Calculated properties

Task: estimate the PBEsol ΔSCF on r2SCAN+rVV10 geometries result for an N atom (bonded to H and 2 C, and to Hf of the surface; donating an H bond to O) of intact adsorbed HNEtMe on hydroxylated m-HfO2(-111) slab with 2.3 singly coordinated and 2.3 bridge-bonded OH groups per nm² of surface (coverage 0.76 per nm²) (remark: not checked against measurements).
Answer: core-level N 1s binding-energy shift (relative to N bonded to H and 2 C in gaseous HNEtMe) -0.36 eV

Task: estimate the PBEsol ΔSCF on r2SCAN+rVV10 geometries result for an N atom (in C2H8N, which has no bond to the surface; bonded to 2 H and 2 C; donating 2 H bonds to S) of reacted HNMe2 (turned into C2H8N (with H from the slab, with no bond to the surface)) on zinc-blende ZnS(110) with one H2S per outermost Zn, two thirds intact and one third as SH + H (coverage 0.82 per nm²) (remark: not checked against measurements; the surface is metastable, as it has a lower form; other products may be lower).
Answer: N 1s core-level shift with respect to N with H and 2 C neighbors in free HNMe2 1.71 eV

Task: estimate the HSE06 ΔSCF on r2SCAN+rVV10 geometries result for an N atom (in C6H17HfN2S; bonded to 2 C and Hf; one of 2 alike) of the adsorbed product of the step O-Hf(NEtMe)3* + H2S → O-Hf(NEtMe)2(SH)* + HNEtMe (earlier: Hf(NEtMe)4 binds at O-H and loses NEtMe as HNEtMe) on α-cristobalite SiO2(101) with 4.9 single silanols per nm² (coverage 0.61 per nm²) (remark: not checked against measurements; the product may have lower forms).
Answer: N 1s core-level shift relative to N bonded to 2 C and one Hf in gas-phase Hf(NEtMe)4 -0.01 eV

Task: estimate the r2SCAN ΔSCF result for N on C's site next to S on C's site in C [Fd-3m] (charge +1, atom: N with 3 C at 1.45 Å, part of the defect) (remark: such values missed their lab check; one k-point can split like atoms by about 0.3 eV).
Answer: N 1s core-level binding energy shift relative to substitutional N on the C site in charge state +1 -3.50 eV, initial-state contribution to the N 1s core-level shift relative to substitutional N on the C site in charge state +1 -4.01 eV and final-state contribution to the N 1s core-level shift relative to N on the C site in charge state +1 0.51 eV

Task: estimate the PBEsol ΔSCF on r2SCAN geometries result for the hydrogen-nitrogen pair (H_i–N_B) in h-boron nitride [P63/mmc] (at the measured lattice, charge +1, atom: N with 1 H at 1.05 Å and 3 N at 1.47 Å, part of the defect) (remark: such values missed their lab check).
Answer: N 1s binding energy shift with respect to the pristine bulk 7.41 eV

Q: What does r2SCAN ΔSCF on r2SCAN+rVV10 geometries give for an N atom (bonded to 3 Si, and to Zr of the surface) of intact adsorbed trisilylamine on bare monoclinic ZrO2(-111) (coverage 0.75 per nm²) (remark: not checked against measurements; at best metastable, as a reacted form is lower)?
A: The XPS chemical shift of N 1s vs. N bonded to 3 Si in SiH3(NSi2H6)(g) is -1.48 eV, the initial-state component of the N 1s binding energy shift with respect to N coordinated by 3 Si atoms in gaseous SiH3(NSi2H6) is 0.09 eV and the core-hole screening part of the N 1s CLS relative to N coordinated to 3 Si in an isolated SiH3(NSi2H6) molecule is -1.57 eV.

Q: What does PBEsol ΔSCF on r2SCAN+rVV10 geometries give for an N atom (in NH; bonded to H, and to O of the surface; accepting an H bond from O) of reacted atomic N (turned into NH (with H from the slab, on O)) on amorphous Al2O3 with 7.2 OH per nm² (coverage 0.90 per nm²) (remark: not checked against measurements; one small patch, and a learned potential made the glass; the surface is metastable, as it has a lower form; other products may be lower; less sure, as electrons probably drifted into a level that the hole pulls down; about the mean of a spin-split line)?
A: The XPS chemical shift of N 1s vs. N bonded to 3 H in NH3(g) is -0.37 eV.

Q: What does HSE06 ΔSCF on r2SCAN geometries give for N on O's site next to Y on Hf's site in HfZrO4 [Pc] (polar orthorhombic phase, Hf and Zr in alternate (001) planes, charge 0, on the O site with 2 Zr at 2.04 to 2.16 Å and 1 Hf at 2.13 Å, atom: N with 1 O at 1.54 Å, 2 Zr at 2.14 to 2.15 Å, 1 Y at 2.40 Å and 1 Hf at 2.84 Å, part of the defect) (remark: such values missed their lab check)?
A: The N 1s core-level binding energy shift relative to substitutional N on the O site in charge state -1 is 2.46 eV.

Q: What does PBEsol ΔSCF on r2SCAN geometries give for the vacancy-arsenic pair (V_Ga–As_N) in wurtzite gallium(III) nitride [P63mc] (charge -3, atom: N with 3 Ga at 1.84 to 1.86 Å, 2.2 Å from the defect) (remark: such values missed their lab check)?
A: The N 1s binding energy shift with respect to the pristine bulk is -2.45 eV.

Q: What does r2SCAN ΔSCF on r2SCAN+rVV10 geometries give for an N atom (bonded to C and Ta, and to Ir of the surface) of intact adsorbed Ta(NtBu)(NEt2)3 on pristine Ir(111) (coverage 0.63 per nm²) (remark: not checked against measurements)?
A: The core-level N 1s binding-energy shift (relative to N bonded to C and Ta in gaseous Ta(NtBu)(NEt2)3, after adding the adsorbate-free surface's work function) is 0.83 eV, the initial-state part of the N 1s shift (relative to N bonded to C and Ta in gaseous Ta(NtBu)(NEt2)3, after adding the adsorbate-free surface's work function) is 3.18 eV and the final-state (screening) part of the N 1s shift (relative to N bonded to C and Ta in gaseous Ta(NtBu)(NEt2)3, after adding the adsorbate-free surface's work function) is -2.35 eV.

Task: estimate the r2SCAN ΔSCF on r2SCAN+rVV10 geometries result for an N atom (bonded to 2 H and N) of intact adsorbed N2H4 on clean In0.5Ga0.5As(110) surface (coverage 0.69 per nm²) (remark: not checked against measurements; the alloy is an ordered stand-in).
Answer: ΔEB(N 1s) relative to N coordinated by 2 H and one N in N2H4 gas -1.25 eV, initial-state N 1s binding energy shift with respect to N bound to 2 H and another N in gaseous N2H4 1.27 eV and ΔBE_final-state(N 1s) vs. N bonded to 2 H and N in N2H4(g) -2.52 eV

Q: What does r2SCAN ΔSCF on HSE06 geometries give for an N atom (bonded to 1 H at 1.03 Å and 3 Si at 1.91 to 1.95 Å; bonded to the added H; 0.8 Å into the 4H-SiC from the interface at the C face (000-1) of 4H-SiC) at interstitial H (charge +1; 0.2 Å into the amorphous SiO2 from the interface at the C face (000-1) of 4H-SiC) in a stack of SiO2 (nitrided) on SiC (4H polytype, polar planes) (remark: atoms' shifts narrowly missed their lab check; one small model of the interface)?
A: The XPS binding-energy shift of N 1s from the same atom's defect-free value is 2.69 eV.

Task: estimate the HSE06 ΔSCF on r2SCAN+rVV10 geometries result for an N atom (in C4H13N2Si; bonded to 2 C and Si; one of 2 alike) of the adsorbed product of the step O-H* + SiH(NMe2)3 → O-SiH(NMe2)2* + HNMe2 on (0001)-oriented wurtzite-phase ZnO, surface-hydroxylated to 5.6 bridging OH groups/nm² (coverage 0.92 per nm²) (remark: not checked against measurements; the slab has an unscreened polarization field; the product may have lower forms).
Answer: N 1s binding energy shift with respect to N bound to 2 C and one Si in gaseous tris(dimethylamino)silane -1.43 eV

Task: estimate the PBEsol ΔSCF on r2SCAN+rVV10 geometries result for an N atom (in C9H17HfN2; bonded to 2 C and Hf, and to Mo of the surface) of reacted HfCp(NMe2)3 (split into C9H17HfN2 (on Mo and O) and C2H6N (on Mo)) on O(2×1)/Mo(110) with threefold-hollow adsorption at θ_O = 0.5 (coverage 0.89 per nm²) (remark: not checked against measurements; other products may be lower).
Answer: core-level N 1s binding-energy shift (relative to N bonded to 2 C and Hf in gaseous HfCp(NMe2)3, a mean over 3 such atoms, after adding the adsorbate-free surface's work function) 0.44 eV

Q: What does HSE06 ΔSCF on r2SCAN+rVV10 geometries give for an N atom (bonded to 2 C and Hf, and to Si of the surface) of intact adsorbed Hf(NMe2)4 on Si0.5Ge0.5(100) slab with one Si-bound OH and one Ge-bound H per dimer, alternating between the two sides of the row (coverage 0.82 per nm²) (remark: not checked against measurements; one random arrangement of the alloy; at best metastable, as a reacted form is lower)?
A: The N 1s core-level shift with respect to N bound to 2 C and Hf in gas-phase Hf(NMe2)4 is 0.59 eV.

Task: estimate the PBEsol ΔSCF on HSE06 geometries result for an N atom (bonded to 2 Si at 1.62 to 1.69 Å with an angle of 117°; 2.4 Å from the defect's centre; 3.9 Å into the amorphous Si3N4 from the interface at the N face (000-1) of Al0.25Ga0.75N) at interstitial H (charge -1; 5.4 Å into the amorphous Si3N4 from the interface at the N face (000-1) of Al0.25Ga0.75N) in a stack of Si3N4 on polar Al0.25Ga0.75N surfaces (remark: atoms' shifts narrowly missed their lab check; one small model of the interface; includes a wider rearrangement of the stack).
Answer: XPS binding-energy shift of N 1s from the same atom's defect-free value -2.07 eV, initial-state part of the defect-induced N 1s BE shift (same atom, with vs. without the defect) -2.03 eV and final-state contribution to the N 1s core-level shift relative to the same atom without the defect -0.04 eV

Q: What does PBEsol ΔSCF on r2SCAN+rVV10 geometries give for an N atom (bonded to 2 C and Hf) of intact adsorbed Hf(NEtMe)4 on bare (010) surface of NiSi (space group Pnma, b < a and b < c) (coverage 0.44 per nm²) (remark: not checked against measurements; the thin slab distorts; the surface is metastable, as it has a lower form; a charge-transfer final state, so the main line may lie higher)?
A: The core-level N 1s binding-energy shift (relative to N bonded to 2 C and Hf in gaseous Hf(NEtMe)4, after adding the adsorbate-free surface's work function) is 0.54 eV.

Q: What does HSE06 ΔSCF give for an N atom (bonded to 2 Si at 1.61 to 1.64 Å with an angle of 117°; 0.0 Å from the defect's centre; 4.4 Å into the amorphous Si3N4 from the interface) at an N dangling bond (backed by two Si) (charge -1; 4.4 Å into the amorphous Si3N4 from the interface) in a stack of SiO2 on Si3N4 (remark: atoms' shifts narrowly missed their lab check; one small model of the interface)?
A: The nitrogen 1s binding energy minus its average over the interior of the amorphous Si3N4 lacking the defect is -2.62 eV.

Task: estimate the r2SCAN ΔSCF on r2SCAN+rVV10 geometries result for an N atom (in C4H12NSi; bonded to 2 C and Si, and to Ga of the surface) of reacted SiMe2(NMe2)2 (split into C4H12NSi (on Ga and O) and C2H6N (on Ga)) on clean β-Ga2O3(010) slab (coverage 0.73 per nm²) (remark: not checked against measurements; the surface is metastable, as it has a lower form; other products may be lower).
Answer: N 1s photoemission peak shift on the binding-energy scale, taking N coordinated to 2 C and one Si in vapor-phase SiMe2(NMe2)2 as zero 1.76 eV, initial-state component of the N 1s chemical shift with respect to N with one Si and 2 C neighbours in bis(dimethylamino)dimethylsilane vapour 3.18 eV and N 1s final-state shift referenced to N bonded to 2 C and Si in the free Me2Si(NMe2)2 molecule -1.42 eV

Task: estimate the HSE06 ΔSCF on r2SCAN+rVV10 geometries result for an N atom (in C7H13N2Zr; bonded to 2 C and Zr; accepting an H bond from N) of the adsorbed product of the step N-Zr(C5H5)(NMe2)2* + NH3 → N-Zr(C5H5)(NH2)(NMe2)* + HNMe2 (earlier: ZrCp(NMe2)3 binds at N-H and loses NMe2 as HNMe2) on (0001) surface of β-Si3N4 with NH2 and NH coverages of 6.0 and 6.0 nm⁻² (coverage 0.67 per nm²) (remark: not checked against measurements; the product may have lower forms).
Answer: N 1s chemical shift relative to N bonded to 2 C and Zr in gaseous cyclopentadienyltris(dimethylamido)zirconium, averaged over 3 such atoms -1.04 eV

Task: estimate the RPBE ΔSCF on r2SCAN+rVV10 geometries result for an N atom (in C6H18HfN3; bonded to 2 C and Hf, and to Pt of the surface) of the adsorbed product of the step Hf(NMe2)4 → Hf(NMe2)3* + NMe2* on pristine Pt(111) (coverage 0.94 per nm²) (remark: not checked against measurements; the program warned about the relaxation's electronic state; the product may have lower forms).
Answer: work-function-corrected N 1s BE shift (adsorbate-free surface Φ added) relative to N bonded to 2 C and Hf in gas-phase TDMAHf 0.99 eV

Task: estimate the PBEsol ΔSCF on r2SCAN geometries result for the germanium-calcium pair (Ge_Al–Ca_Al) in wurtzite aluminum nitride [P63mc] (charge 0, atom: N with 1 Ge at 1.81 Å, 2 Al at 1.85 to 1.87 Å and 1 Ca at 2.22 Å, 1.8 Å from the defect) (remark: such values missed their lab check).
Answer: N 1s binding energy shift with respect to the pristine bulk -0.08 eV

Q: What does HSE06 ΔSCF on r2SCAN+rVV10 geometries give for an N atom (bonded to 2 C and Hf, and to Ga of the surface) of intact adsorbed Hf(NEtMe)4 on OH-terminated amorphous InGaZnO4 (6.9 OH nm⁻²) (coverage 0.43 per nm²) (remark: not checked against measurements; one small patch, and a learned potential made the glass; the surface is metastable, as it has a lower form; at best metastable, as a reacted form is lower)?
A: The N 1s core-level shift relative to N bonded to 2 C and one Hf in gas-phase Hf(NEtMe)4 is 0.59 eV.

Task: estimate the RPBE ΔSCF on r2SCAN+rVV10 geometries result for an N atom (in C4H13N2Si; bonded to 2 C and Si, and to Ti of the surface) of the adsorbed product of the step SiH(NMe2)3 → SiH(NMe2)2* + NMe2* on bare TiN(100) (coverage 0.86 per nm²) (remark: not checked against measurements; the program warned about the relaxation's electronic state; the product may have lower forms; the hole is probably overscreened in this small cell).
Answer: ΔBE(N 1s) vs. N bonded to 2 C and Si in SiH(NMe2)3(g) (adsorbate-free surface work function added) -1.81 eV